First-principles data

* trigonal HgSeSn [P3m1, trigonal]: r²SCAN+rVV10 reflectance (λ = 450 nm) 62 %, reflectance (λ = 550 nm) 59 %, reflectance (λ = 633 nm) 55 %, reflectance (λ = 650 nm) 54 %
* orthorhombic AuNb2Ta [Cmmm, orthorhombic]: DFT (r2SCAN) reflectance (λ = 450 nm) 56 %, reflectance (λ = 550 nm) 59 %, reflectance (λ = 633 nm) 65 %, reflectance (λ = 650 nm) 67 %